Simulation summary

Q: What does r2SCAN+rVV10//rev-vdW-DF2 give for the splitting of surface-bound SiH into adsorbed hydrogen and silicon atoms on Mo(110) (remark: not checked against measurements)?
A: The reaction energy for separately adsorbed reactants and products is -0.38 eV.

Q: What does PBE0-D3(BJ) on r2SCAN+rVV10 geometries give for the reaction Si-N + NH3 → Si-NH2 + H-N of one molecule with one Si-N bond in Si-rich a-SiN:H with 13 at.% H (Si$_{52}$N$_{56}$H$_{16}$ model) (at one 1.78 Å bond picked as typical, with the attacked Si bonded to 3 N and 1 Si, and the leaving N to 3 Si at angles of 116° and 122° to the bond) (remark: the same calculation in r2SCAN+rVV10 missed its lab check on reaction energies; the glass is a bond-switching model; the attacked bond doesn't fully break)?
A: The reaction energy ΔE referenced to the isolated molecule and the bare glass, negative if favorable is 1.38 eV.